{"compound": "SrInP", "space_group": "P3m1", "method": "BLYP+D3", "lowest zone-center optical phonon frequency (negative if imaginary) [cm⁻¹]": 96.61}
{"compound": "MgTiGa2", "space_group": "P4/mmm", "system": "+1.6% uniaxial strain along [001], other dimensions held", "method": "DFT-PBEsol", "lowest zone-center optical phonon frequency (negative if imaginary) [cm⁻¹]": 144.8}
{"compound": "cadmium monosulfide", "space_group": "R3m", "system": "+1.5% biaxial strain in the (0001) plane", "method": "Stillinger-Weber (force field)", "lowest zone-center optical phonon frequency (negative if imaginary) [cm⁻¹]": 53.66}
{"compound": "β-plumbous oxide", "system": "-1% biaxial strain in the (100) plane", "method": "r2SCAN+rVV10", "lowest zone-center optical phonon frequency (negative if imaginary) [cm⁻¹]": 59.93}